DFT results

BaPdSn3 in I4mm, no. 107 was studied in r2SCAN with spin-orbit coupling, where its Fermi-surface-averaged spin splitting in r²SCAN equals 59 meV.

Rb4K6Tl5Cl15 in C2/m, no. 12 was studied in a learned potential, harmonic, on a structure that the potential relaxed and DFT didn't, where its frequency of the softest zone-centre optic mode with a machine-learning interatomic potential (negative when imaginary) equals 24 cm-1, its ω_max(Γ) (MLIP, no LO-TO splitting) equals 182 cm-1, its lowest phonon frequency at cell-doubling wavevectors from a machine-learning potential (negative if imaginary) equals 11 cm-1, its imaginary soft-mode frequency from an ML potential (most negative value, 0 if none) equals 0 cm-1, its MLIP maximum phonon frequency equals 197 cm-1 and its mean phonon frequency ⟨ω⟩ (MLIP) equals 99 cm-1.

Within r2SCAN+rVV10, LiAgBr2 in I-42d, no. 122 is found to have a net magnetization of 0.00 μ_B/atom.

Within r²SCAN, MnFe2B4 in Immm, no. 71 is found to have a spin polarisation P of the electric current of 0.0 %, a lowest Drude plasma frequency in any crystal direction of 2.01 eV, an ω_p (maximum over directions) of 3.27 eV, a ρ_0λ of 21.9 10⁻¹⁶ Ω m², a best-axis ρλ product of 15.7 10⁻¹⁶ Ω m² and a worst-axis ρλ product of 34.2 10⁻¹⁶ Ω m².